DFT results

Compound & Symmetry & System & Method & Result \\
\hline
NbCsN$_{2}$ & Fd-3m & temperature: 600, bands: hse06, doping: 21 & Boltzmann transport at a constant relaxation time (r²SCAN's bands fitted to HSE06's, with spin-orbit coupling) & CRTA Seebeck coefficient α at a p-type doping level of 10²¹ cm⁻³ and 600 K 111 uV/K; hole conductivity effective mass at p = 10²¹ cm⁻³ and 600 K 0.72 m_0; N$_{v}$*K* at 600 K for a hole density of 10²¹ cm⁻³ 4.7; p-type PF_max (600 K, τ = 10 fs) 59.6 μW/(cm K²); maximum p-type power factor along the best axis at 600 K (τ = 10 fs) 59.6 μW/(cm K²); thermoelectric power factor (PF) anisotropy ratio, best/worst axis, with hole doping optimised for the best axis (T = 600 K) 1.0 \\
CuCsH$_{2}$ & C2/c & temperature: 600, bands: hse06, doping: 21 & Boltzmann transport at a constant relaxation time (r²SCAN's bands fitted to HSE06's, with spin-orbit coupling) & CRTA Seebeck coefficient α at a p-type doping level of 10²¹ cm⁻³ and 600 K 110 uV/K; hole conductivity effective mass at p = 10²¹ cm⁻³ and 600 K 1.30 m_0; N$_{v}$*K* at 600 K for a hole density of 10²¹ cm⁻³ 1.9; p-type PF_max (600 K, τ = 10 fs) 29.0 μW/(cm K²); maximum p-type power factor along the best axis at 600 K (τ = 10 fs) 74.3 μW/(cm K²); thermoelectric power factor (PF) anisotropy ratio, best/worst axis, with hole doping optimised for the best axis (T = 600 K) 16.8 \\
SrSiH$_{6}$ & R-3m & temperature: 600, doping: 21 & a constant relaxation time in r²SCAN with spin-orbit coupling & CRTA Seebeck coefficient α at a p-type doping level of 10²¹ cm⁻³ and 600 K 231 uV/K \\
NbAlBa$_{2}$O$_{6}$ & Fm-3m & temperature: 600, bands: hse06, doping: 21 & Boltzmann transport at a constant relaxation time (r²SCAN's bands fitted to HSE06's, with spin-orbit coupling) & CRTA Seebeck coefficient α at a p-type doping level of 10²¹ cm⁻³ and 600 K 224 uV/K; hole conductivity effective mass at p = 10²¹ cm⁻³ and 600 K 2.01 m_0; N$_{v}$*K* at 600 K for a hole density of 10²¹ cm⁻³ 5.0; p-type PF_max (600 K, τ = 10 fs) 70.1 μW/(cm K²); maximum p-type power factor along the best axis at 600 K (τ = 10 fs) 70.1 μW/(cm K²); thermoelectric power factor (PF) anisotropy ratio, best/worst axis, with hole doping optimised for the best axis (T = 600 K) 1.0 \\
BaSiH$_{6}$ & R-3m & temperature: 600, doping: 21 & a constant relaxation time in r²SCAN with spin-orbit coupling & CRTA Seebeck coefficient α at a p-type doping level of 10²¹ cm⁻³ and 600 K 119 uV/K \\
Ba2TiSnO6 & Fm-3m & temperature: 600, bands: hse06, doping: 21 & Boltzmann transport at a constant relaxation time (r²SCAN's bands fitted to HSE06's, with spin-orbit coupling) & CRTA Seebeck coefficient α at a p-type doping level of 10²¹ cm⁻³ and 600 K 218 uV/K; hole conductivity effective mass at p = 10²¹ cm⁻³ and 600 K 2.06 m_0; N$_{v}$*K* at 600 K for a hole density of 10²¹ cm⁻³ 4.5; p-type PF_max (600 K, τ = 10 fs) 64.8 μW/(cm K²); maximum p-type power factor along the best axis at 600 K (τ = 10 fs) 64.8 μW/(cm K²); thermoelectric power factor (PF) anisotropy ratio, best/worst axis, with hole doping optimised for the best axis (T = 600 K) 1.0 \\
NbYBa$_{2}$O$_{6}$ & Fm-3m & temperature: 600, bands: hse06, doping: 21 & Boltzmann transport at a constant relaxation time (r²SCAN's bands fitted to HSE06's, with spin-orbit coupling) & CRTA Seebeck coefficient α at a p-type doping level of 10²¹ cm⁻³ and 600 K 221 uV/K; hole conductivity effective mass at p = 10²¹ cm⁻³ and 600 K 2.21 m_0; N$_{v}$*K* at 600 K for a hole density of 10²¹ cm⁻³ 4.2; p-type PF_max (600 K, τ = 10 fs) 62.3 μW/(cm K²); maximum p-type power factor along the best axis at 600 K (τ = 10 fs) 62.3 μW/(cm K²); thermoelectric power factor (PF) anisotropy ratio, best/worst axis, with hole doping optimised for the best axis (T = 600 K) 1.0 \\